1. ordered In₀.₇₅Ga₀.₂₅Sb₀.₅As₀.₅ [R3m]: DFT (PBE) crystallographic density D_x 5.322 g/cm^3, avg. NN distance r_NN 2.684 Å, a 4.466 Å, cell parameter along the c axis 87.55 Å, mean bond length between the Sb site and its 4 nearest neighbours 2.792 Å
2. PdPt₂ [P-3m1]: DFT (r2SCAN) (remark: doubtful: it includes the strain energy of another functional's geometry) E_f 0.0 eV per atom
3. InGa₄AlP₆ [P3m1]: GFN1-xTB (tight binding) cell volume per atom 23 Å³/atom
4. ordered AlAs₀.₈Sb₀.₂ [I-4m2], biaxial ε_∥ = -0.5%, (001) plane: DFT (PBEsol) a 4.070 Å, cell parameter along the c axis 28.97 Å, crystallographic density D_x 3.849 g/cm^3, avg. NN distance r_NN 2.485 Å, smallest first-neighbour distance of aluminum 2.470 Å, distance from Al to its farthest first-shell neighbor 2.612 Å